Ba<sub>2</sub>HfMnO<sub>6</sub> [P4/mmm]; PET-OMat-S (machine-learned potential) (remark: not the ground state); bulk modulus B<sub>0</sub> 137 GPa
GaAlNSb [Pmm2]; MACE-MPA-0 (machine-learned potential) (remark: doubtful: it relaxed to a cell whose proportions differ from the given one's by over 8%; without LO-TO splitting); highest Γ-point phonon frequency 616 cm-1
YScSi<sub>2</sub>O<sub>7</sub> [C2]; PBE+D3(BJ)-ATM; volume 12.2 A^3/atom
2H-SiC [P63mc], -0.5% uniaxial strain along [11-20]; GW (G0W0@PBE); calculated minimum direct band gap 5.004 eV; vs lab value: unstrained SiC (3C, F-43m): smallest direct gap 6.0 eV (298 K)
YAlN2 [P-4m2]; MACE-MPA-0+D3(BJ) (machine-learned potential); bulk modulus B<sub>0</sub> 133 GPa
Pb<sub>2</sub>TiSnO<sub>6</sub> [P4mm], -1% axial strain in the [110] direction; rVV10; unit cell dimension a 3.884 Å; c-axis length 9.620 Å; density 7.745 g/cc; average nearest-neighbor distance ⟨d<sub>NN</sub>⟩ 2.067 Å; shortest bond length from Sn to its first coordination sphere 1.971 Å; longest Sn–neighbour distance in the first coordination sphere 2.075 Å
VWN<sub>2</sub> [Pmm2], -0.8% axial strain in the [001] direction; PBE+rVV10L; volume 9.4 A^3/atom
W<sub>3</sub>Pt [Pm-3m], constrained to the Ni<sub>3</sub>Pt lattice; DFT (PBEsol); calculated VBM–CBM gap 0.00 eV
PtPdGe [I-4m2]; PET-OMat-S (machine-learned potential); bulk modulus B<sub>0</sub> 155 GPa
ordered GaP<sub>0.2</sub>As<sub>0.8</sub> [I-4], (001) plane strained biaxially by +1.5%, remaining dimensions unchanged; DFT (PBE); average nearest-neighbor distance ⟨d<sub>NN</sub>⟩ 2.465 Å; shortest bond length from As to its first coordination sphere 2.505 Å; longest As–neighbour distance in the first coordination sphere 2.513 Å
ZrTi<sub>2</sub>SnTe<sub>8</sub> [C2/m]; PBE+D3(BJ); shortest bond length from Sn to its first coordination sphere 2.935 Å; longest Sn–neighbour distance in the first coordination sphere 2.967 Å
manganese telluride [P6<sub>3</sub>/mmc], biaxially strained by +2.4% in the (0001) plane; DFT-LDA; unit cell dimension a 4.052 Å; c-axis length 5.027 Å; density 8.482 g/cc; average nearest-neighbor distance ⟨d<sub>NN</sub>⟩ 2.584 Å; shortest bond length from Mn to its first coordination sphere 2.513 Å; longest Mn–neighbour distance in the first coordination sphere 2.656 Å; vs lab value: unstrained MnTe (hexagonal, P63/mmc): density 6 g/cm³ (298 K)
Pb<sub>2</sub>SnNbO<sub>6</sub> [P4/mmm], under an applied pressure of 15 GPa; DFT-LDA; volume 12.2 A^3/atom
RuPdZnPb [P4mm], +1.6% biaxial strain in the (001) plane; DFT (PBEsol) (remark: without LO-TO splitting); highest Γ-point phonon frequency 182 cm-1
hexagonal close-packed rhodium, under an applied pressure of 4.5 GPa; rSCAN; calculated VBM–CBM gap 0.00 eV; vs lab value: Rh (Fm-3m) at ambient pressure: band gap 0 eV (a metal, no gap)
MnPt<sub>3</sub> [Pm-3m], constrained to the MnCo<sub>3</sub> lattice; DFT-LDA; net spin moment 0.00 μ_B/atom; vs lab value: unstrained MnPt3 (Cu3Au type, Pm-3m): saturation moment per atom 1.03 μB (77 K)